[transition-state theory on RPBE//r²SCAN+rVV10] Cl-covered Si(001)-2×1, reaction Ge2H6(g) + Cl* → GeH3* + GeH3Cl(g) (exchange with a surface group; the two bonds swap partners) at a surface Ge atom next to Ge, 2.36 nm² cell (remark: not checked against measurements): log10 of the rate of crossing the barrier in s⁻¹ (from the gas at 1 Torr, per free site, 400 °C) = -22.0, log10 of the rate of crossing the barrier in s⁻¹ (from the gas at 1 Torr, per free site, 600 °C) = -16.6, log10 of the rate of crossing the barrier in s⁻¹ (from the gas at 1 Torr, per free site, 800 °C) = -13.2, log10 of the rate of crossing the barrier in s⁻¹ (from the gas at 1 Torr, per free site, 1000 °C) = -10.8
[transition-state theory on RPBE//r²SCAN+rVV10] clean Si(111)-2×2 with adatoms, reaction SnH4(g) → SnH3* + H* (dissociative adsorption; SnH3 goes to the Si adatom and H to the Si rest atom) at an adatom and the nearest rest atom (bare Si and bare Si), 1.54 nm² cell (remark: r2SCAN+rVV10 missed its lab check on barriers; a barrierless path may exist; a lower path may exist): log10 of the rate of crossing the barrier in s⁻¹ (from the gas at 1 Torr, per free site, 400 °C) = 0.7, log10 of the rate of crossing the barrier in s⁻¹ (from the gas at 1 Torr, per free site, 600 °C) = 1.1, log10 of the rate of crossing the barrier in s⁻¹ (from the gas at 1 Torr, per free site, 800 °C) = 1.4, log10 of the rate of crossing the barrier in s⁻¹ (from the gas at 1 Torr, per free site, 1000 °C) = 1.7
[transition-state theory on RPBE//r²SCAN+rVV10] α-cristobalite SiO2(101) with 4.9 single Si-OH groups per nm², reaction O-SiCl3* + NH3 → O-SiCl2(NH2)* + HCl (co-reactant's ligand exchange; following O-H* + SiCl4 → O-SiCl3* + HCl; the grafted Si is bonded to one O of the surface), periodic surface cell, 1.63 nm² (remark: r2SCAN+rVV10 missed its lab check on barriers; the products lie above the transition state): log10 of the rate of crossing the barrier in s⁻¹ (from the gas at 1 Torr, per free site, 100 °C) = -2.4, log10 of the rate of crossing the barrier in s⁻¹ (from the gas at 1 Torr, per free site, 200 °C) = -1.2, log10 of the rate of crossing the barrier in s⁻¹ (from the gas at 1 Torr, per free site, 300 °C) = -0.5, log10 of the rate of crossing the barrier in s⁻¹ (from the gas at 1 Torr, per free site, 400 °C) = 0.1, log10 of the rate constant of crossing the barrier in s⁻¹ (from the adsorbed state, 100 °C) = 4.0, log10 of the rate constant of crossing the barrier in s⁻¹ (from the adsorbed state, 200 °C) = 5.9